Computed values

* ordered In0.625Ga0.375Te0.375Se0.625 (No. 1), neutral selenium vacancy (site 2 of 5), periodic cell with 32 atoms: r2SCAN+D3(BJ) mean outward shift of the defect site's first shell of neighbours -0.153 Å, largest shift of a host atom 0.519 Å
* ordered Hf0.5Ti1.5C (No. 164), neutral carbon vacancy (next to 6 Ti), periodic cell with 36 atoms: r²SCAN mean outward shift of the defect site's first shell of neighbours 0.062 Å, largest shift of a host atom 0.063 Å
* BaUSi2O8 (Cmcm), neutral O vacancy (site 2 of 5), 24-atom cell: GGA-PBEsol mean outward shift of the defect site's first shell of neighbours 0.084 Å, largest shift of a host atom 0.242 Å
* CoAsS (Pmn21), neutral As-on-Co antisite, 24-atom cell: GGA-PBEsol mean outward shift of the defect site's first shell of neighbours 0.185 Å, largest shift of a host atom 0.200 Å
* Ta4Nb3 (No. 166), neutral tantalum vacancy (next to 4 Nb and 4 Ta), periodic cell with 28 atoms: r²SCAN mean outward shift of the defect site's first shell of neighbours -0.152 Å, largest shift of a host atom 0.194 Å
* L12 Fe3Ni, neutral antisite iron on the nickel sublattice, periodic cell with 32 atoms: r²SCAN mean outward shift of the defect site's first shell of neighbours 0.018 Å, largest shift of a host atom 0.018 Å
* Ti7Al6 (No. 166), neutral antisite titanium on the aluminum sublattice, periodic cell with 52 atoms: r²SCAN mean outward shift of the defect site's first shell of neighbours -0.003 Å, largest shift of a host atom 0.063 Å
* In4GaP3Sb2 (I-4m2), neutral P vacancy (next to 2 Ga and 2 In), 30-atom cell: r²SCAN mean outward shift of the defect site's first shell of neighbours -0.118 Å, largest shift of a host atom 0.548 Å
* TiMo5Al2 (No. 115), neutral titanium vacancy, periodic cell with 32 atoms: r²SCAN mean outward shift of the defect site's first shell of neighbours -0.005 Å, largest shift of a host atom 0.084 Å
* Ti4MoAl3 (Cm), neutral Ti vacancy (next to 2 Al, 2 Mo and 8 Ti), 32-atom cell: r²SCAN mean outward shift of the defect site's first shell of neighbours -0.012 Å, largest shift of a host atom 0.136 Å
* BaPd3Ge (No. 74), neutral germanium vacancy, periodic cell with 30 atoms: r²SCAN mean outward shift of the defect site's first shell of neighbours -0.081 Å, largest shift of a host atom 0.125 Å
* Ca6Al2O (C2/m), neutral Al vacancy, 36-atom cell: r²SCAN mean outward shift of the defect site's first shell of neighbours 0.105 Å, largest shift of a host atom 0.198 Å
* Y5ScAl4 (P4/mmm), neutral Sc vacancy, 40-atom cell: r²SCAN (remark: doubtful: the result may have an error that comes from the set-up or the analysis) mean outward shift of the defect site's first shell of neighbours -0.062 Å
* Ni5Ga2Sb (I4/mmm), neutral Sb-on-Ga antisite, 32-atom cell: r²SCAN mean outward shift of the defect site's first shell of neighbours 0.060 Å, largest shift of a host atom 0.088 Å
* Y2CuGeBi (No. 194), neutral copper vacancy, periodic cell with 30 atoms: r²SCAN mean outward shift of the defect site's first shell of neighbours 0.025 Å, largest shift of a host atom 0.068 Å
* Mo3VS6Se2 (No. 187), neutral selenium vacancy, periodic cell with 36 atoms: r2SCAN+rVV10 mean outward shift of the defect site's first shell of neighbours 0.418 Å, largest shift of a host atom 1.570 Å
* ordered Cd0.5Zn0.5Te (No. 156), neutral antisite tellurium on the zinc sublattice, periodic cell with 36 atoms: HSE mean outward shift of the defect site's first shell of neighbours 0.296 Å, largest shift of a host atom 0.382 Å
* TaMnNi14 (P4/mmm), neutral Ni vacancy (site 2 of 5), 32-atom cell: GGA-PBEsol mean outward shift of the defect site's first shell of neighbours -0.021 Å, largest shift of a host atom 0.047 Å
* Mg2PtPd (No. 65), neutral platinum vacancy, periodic cell with 32 atoms: r²SCAN mean outward shift of the defect site's first shell of neighbours -0.009 Å, largest shift of a host atom 0.046 Å
* Sc5Si2Te (No. 69), neutral antisite tellurium on the scandium sublattice (9-fold site), periodic cell with 32 atoms: r²SCAN mean outward shift of the defect site's first shell of neighbours 0.060 Å, largest shift of a host atom 0.257 Å
* MgCoZn12 (No. 12), neutral antisite cobalt on the zinc sublattice (site 2 of 4), periodic cell with 28 atoms: r²SCAN mean outward shift of the defect site's first shell of neighbours -0.083 Å, largest shift of a host atom 0.490 Å
* ordered W0.75Mo0.25 (No. 225), neutral tungsten vacancy (next to 4 Mo and 4 W), periodic cell with 32 atoms: r²SCAN mean outward shift of the defect site's first shell of neighbours -0.018 Å, largest shift of a host atom 0.027 Å
* LiRuO3 (C2/m), neutral O vacancy (site 2 of 2), 30-atom cell: r²SCAN mean outward shift of the defect site's first shell of neighbours 0.116 Å, largest shift of a host atom 0.267 Å
* AmCl3 (P63/m), neutral Am vacancy, 24-atom cell: GGA-PBEsol mean outward shift of the defect site's first shell of neighbours 0.100 Å, largest shift of a host atom 0.168 Å
* Mg14GaSn (No. 187), neutral antisite gallium on the magnesium sublattice (next to 2 Ga and 10 Mg), periodic cell with 32 atoms: r²SCAN mean outward shift of the defect site's first shell of neighbours -0.036 Å, largest shift of a host atom 0.093 Å
* Ti4CO5 (No. 2), neutral titanium vacancy (next to 2 C and 4 O), periodic cell with 30 atoms: r²SCAN mean outward shift of the defect site's first shell of neighbours 0.119 Å, largest shift of a host atom 0.247 Å
* Ca5Bi3O12 (No. 189), neutral calcium vacancy (9-fold site), periodic cell with 40 atoms: r²SCAN mean outward shift of the defect site's first shell of neighbours 0.178 Å, largest shift of a host atom 0.215 Å
* SrCa2LaIr (No. 123), neutral calcium vacancy (site 2 of 2), periodic cell with 30 atoms: r²SCAN mean outward shift of the defect site's first shell of neighbours -0.270 Å, largest shift of a host atom 2.033 Å
* Sc10Sb3As3 (P-62m), neutral Sc-on-Sb antisite, 32-atom cell: r²SCAN mean outward shift of the defect site's first shell of neighbours -0.042 Å, largest shift of a host atom 0.260 Å
* LaYP2 (No. 123), neutral lanthanum vacancy, periodic cell with 32 atoms: r²SCAN mean outward shift of the defect site's first shell of neighbours 0.040 Å, largest shift of a host atom 0.052 Å
* PbZnS2 (No. 156), neutral lead vacancy (3-fold site), periodic cell with 32 atoms: r2SCAN+D3(BJ) mean outward shift of the defect site's first shell of neighbours -0.056 Å, largest shift of a host atom 0.151 Å
* ordered Mg0.375Cd0.375Zn0.25O (No. 38), neutral zinc vacancy, periodic cell with 32 atoms: r²SCAN mean outward shift of the defect site's first shell of neighbours 0.202 Å, largest shift of a host atom 0.246 Å